First-principles data

formula	space group	theory	calculated band gap [eV]
Ag₃Au₅Se₄	P-1, No. 2	HSE06	1.65